Calculated properties

## 5-layer stack of WS2 in AbA CaC AbA BaB AcA stacking, anion positions in capital letters, lowest atomic plane first
optB86b-vdW results
remark: not checked against measurements
distance between neighboring atomic planes at the interface of layers 1 and 2 from the bottom: 3.068 Å
distance between neighboring atomic planes at the interface of layers 2 and 3 from the bottom: 3.066 Å
distance between neighboring atomic planes at the interface of layers 3 and 4 from the bottom: 3.074 Å
distance between neighboring atomic planes at the interface of layers 4 and 5 from the bottom: 3.067 Å

## 5-layer stack of BN in Ab Ba Cb Ba Ab stacking, anion positions in capital letters, lowest atomic plane first
r2SCAN+rVV10 results
distance between neighboring atomic planes at the interface of layers 1 and 2 from the bottom: 3.289 Å
distance between neighboring atomic planes at the interface of layers 2 and 3 from the bottom: 3.262 Å
distance between neighboring atomic planes at the interface of layers 3 and 4 from the bottom: 3.262 Å
distance between neighboring atomic planes at the interface of layers 4 and 5 from the bottom: 3.289 Å